{"compound": "Hg2Au3Sc3S8", "space_group": "R-3m", "method": "r²SCAN+rVV10", "volume [Å³/atom]": 23}